Q: What does r2SCAN give for an Ag<sub>Pd</sub> center in BaPdRhGe<sub>2</sub> in I-4m2 (1 of 5 replaced)?
A: The density of states within about 0.4 eV of the Fermi level is 0.594 states/eV per atom.